1. TiHfCN (space group P4/mmm), (110) surface, 6.6 Å film: DFT-r2SCAN mean nearest-neighbor separation 2.162 Å, distance between the top and bottom atomic planes of the slab 4.498 Å, separation of the closest pair of atoms 2.065 Å